First-principles data

Calculations on the reaction O-Hf(MeCp)2(OMe)* + H2O → O-Hf(MeCp)2(OH)* + MeOH (co-reactant's ligand exchange; following O-H* + Hf(MeCp)2Me(OMe) → O-Hf(MeCp)2(OMe)* + CH4; the grafted Hf is bonded to one O of the surface) on silanol-terminated SiO2(101) in the α-cristobalite structure, α_OH = 4.9 OH/nm² (single silanols only) (A = 1.63 nm² per surface cell) with r2SCAN+rVV10 yield a r(Hf-O), bond formed, in the product geometry of 2.06 Å and a r(H-O), bond formed, in the product geometry of 0.98 Å.

Calculations on the reaction Hf(NEtMe)4 → Hf(NEtMe)3* + NEtMe* (Hf(NEtMe)4 = tetrakis(ethylmethylamido)hafnium) on bare amorphous Al2O3 (1.11 nm² cell) with r2SCAN+rVV10 (remark: one patch of a glass that a learned potential made) yield a d_Hf-O (new bond, product state) of 2.17 Å and a d_N-Al (new bond, product state) of 1.95 Å.

With r2SCAN+rVV10, we obtain for the reaction O-H* + HfI4 → O-HfI3* + HI (first ligand exchange) on hydroxylated monoclinic-phase HfO2 (-111), OH site density 2.3 per nm² terminal plus 2.3 per nm² bridging (A = 1.31 nm² per surface cell) a r(Hf-O), bond formed, in the product geometry of 1.95 Å.